Calculated properties

Formula, Symmetry, System, Method, Remark, Result
SiMe3Cl adsorbed on α-cristobalite SiO2(101) with 4.9 single silanols per nm², -, "coverage 0.61 per nm², intact", ωB97M-V//r²SCAN+rVV10, the same calculation in r2SCAN+rVV10 missed its lab check, adsorption energy (negative if bound) -0.59 eV
amorphous In_14Si_1O_x, -, -, r2SCAN, a learned potential made the glass; not checked against measurements, mean In-O bond length 2.189 Å; mean Si-O bond length 1.643 Å; mean coordination number of In 5.62; mean coordination number of Si 4.08; mean coordination number of O 3.60
wurtzite Al0.67Sc0.33N in which Si replaces 4.17% of the cations and C replaces 4.17% of the anions, -, "fully relaxed, single Al30Sc16Si2C2N46 SQS", LDA, not checked against measurements, lattice constant a 3.248 Å; lattice constant c 4.904 Å
a-Ta2O5 (4.7 OH/nm²), -, "reaction C4H12NSi* + H2O → C4H13NOSi + H* at a full inhibitor layer of bis(dimethylamino)dimethylsilane (bound by SiMe2(NMe2)2 + H* → SiC4H12N* + C2H7N; 3.1 per nm²), lateral cell area: 1.27 nm²", r²SCAN+rVV10, one patch of a glass that a learned potential made; the slab has a lower form, Si-O distance at the transition state (a bond that the reaction forms) 1.83 Å; H-O distance at the transition state (a bond that the reaction forms) 1.87 Å; O-H distance at the transition state (a bond that the reaction breaks) 0.98 Å; Si-O distance at the transition state (a bond that the reaction breaks) 2.21 Å; lower bound on the transition state's imaginary frequency 96 cm-1
Se + La system (two neutral atoms in free space), -, "lowest state found, classical two-body scattering using the repulsive portion of V(R), COM collision energy", scalar-relativistic LDA, not checked against measurements, momentum-transfer cross section (at 100 eV) 5.27 Å²; momentum-transfer cross section (at 300 eV) 3.27 Å²; momentum-transfer cross section (at 1000 eV) 1.78 Å²; momentum-transfer cross section (at 3000 eV) 0.938 Å²
"(2,4-dimethylpentadienyl)(ethylcyclopentadienyl)ruthenium adsorbed on β-Si3N4(0001) with 6.0 NH2 and 6.0 NH per nm²", -, "not dissociated, surface concentration 0.67E14 cm-2", ωB97M-V//r²SCAN+rVV10, not checked against measurements, adsorption energy (negative if bound) -0.80 eV
CH4 on hydroxylated monoclinic ZrO2(-111) with 4.5 bridging OH per nm², -, "not dissociated, surface concentration 0.75E14 cm-2", ωB97M-V//r²SCAN+rVV10, not checked against measurements, adsorption energy (negative if bound) -0.30 eV
Sr-Ge co-doped wurtzite GaN with 25% Sr and 25% Ge on the cation sites, -, "no applied stress, one SQS realization with cell contents Ga24Sr12Ge12N48, uniformly poled (one domain)", LDA, "not checked against measurements; the gap is narrow, which makes responses unsure", "piezoelectric constant e33 0.91 C/m²; piezoelectric constant e31 -0.30 C/m²; piezoelectric constant e15 -0.22 C/m²; piezoelectric constant e31,f of a clamped film -0.65 C/m²"
Al interstitial in a-CaMgSi2O6, -, "defect charge +3, ensemble average over cells", r2SCAN, not checked against measurements; a learned potential made the glass; a lower path may be missing, barrier to migrate 10 Å from its lowest site 4.00 eV
sphalerite (zinc sulfide), -, "H(i) migration, path: the lowest for long-range travel, charge -1", PBEsol, not checked against measurements, lowest principal value of the saddle's elastic dipole less the ground state's orientation average (positive if it expands the crystal) -5.1 eV; middle principal value of the saddle's elastic dipole less the ground state's orientation average (positive if it expands the crystal) -3.6 eV; highest principal value of the saddle's elastic dipole less the ground state's orientation average (positive if it expands the crystal) 8.3 eV
gaseous MoO(OtBu)4, -, -, PBE0-D3(BJ), -, shortest Mo-O distance (centre to ligand) 1.665 Å; longest Mo-O distance (centre to ligand) 1.888 Å; intrinsic atomic orbital charge on the central Mo 1.88 e; Bader charge on the central Mo 2.85 e
solid Al(iPr-guan)2Cl, -, "molecular crystal, space group P21/c, 4 formula units per primitive cell", rev-vdW-DF2, this method missed its lab check on differences between like compounds; this functional's sublimation energies depend on the pseudopotentials, static sublimation energy (no vibrations) 143.9 kJ/mol; sublimation enthalpy at 298 K (estimated as the static energy minus 2RT) 139.0 kJ/mol; energy to separate the crystal into unrelaxed molecules 154.4 kJ/mol; energy change of a free molecule on relaxing from its shape in the crystal -10.4 kJ/mol
Si–Ge bond cleavage in SiH(GeH3)F-GeH3 (a cluster model of SiGe) by OH⁻ in aqueous solution, -, "3 extra explicit H2O, [etchant] = 1 M, associative pathway", ωB97M-V/C-PCM//B3LYP-D4, "this method missed its lab check; in ωB97M-V/SMD it lies below a neighboring minimum, so is no barrier from that side", "Gibbs energy of the first transition state relative to the separated reactants (Si-O forms and 2 H transfers, 25 °C) 29.3 kJ/mol"
"thermal ALD of NiAl on Al/Ni-terminated NiAl(110) using Ni(PF3)4, AlCl3 and H2 in sequence", -, "doses: 10 Pa for 2 s then 100 Pa for 10 s then 100 Pa for 10 s, with 5 s purges", a mean-field microkinetic model on rev-vdW-DF2 (worse than guessing on published processes), "this model missed its lab check; no growth of NiAl; that may be false, as this functional puts deposition too far uphill", net Al growth per cycle (100 °C) 0.00 atoms/nm²; net Ni growth per cycle (100 °C) 0.00 atoms/nm²; net Al growth per cycle (200 °C) 0.00 atoms/nm²; net Ni growth per cycle (200 °C) 0.00 atoms/nm²; net Al growth per cycle (300 °C) 0.00 atoms/nm²; net Ni growth per cycle (300 °C) 0.00 atoms/nm²
AlB2-type niobium diboride, P6/mmm, at the r2SCAN equilibrium geometry, r²SCAN + SOC + Boltzmann transport with a constant mean free path, not checked against measurements, "transverse orbital magnetoresistance Δρ/ρ (averaged over three axes, with field times mean free path at 100 T nm) 0.97 %; transverse orbital magnetoresistance Δρ/ρ (averaged over three axes, with field times mean free path at 1000 T nm) 24 %; longitudinal orbital magnetoresistance Δρ/ρ (averaged over three axes, with field times mean free path at 100 T nm) 0.37 %; longitudinal orbital magnetoresistance Δρ/ρ (averaged over three axes, with field times mean free path at 1000 T nm) 13 %"
amorphous InGaZnO4 of low density (5.53 g/cm³), -, "Ga atom (bonded to 5 O; to 4 O without the defect; 2.60 Å from the defect) at interstitial H (charge -1; as a hydroxyl; nearest metals Ga at 2.6 Å, Ga at 2.7 Å, Zn at 2.8 Å, In at 2.9 Å and In at 3.0 Å)", LAK on r²SCAN geometries, "such values missed their lab check; a learned potential made the glass; metals trap two of the electrons, and in HSE06 such forms are almost never as stable as charge +1; includes a lasting rearrangement of the glass", quadrupole coupling C_Q of ⁷¹Ga -17.4 MHz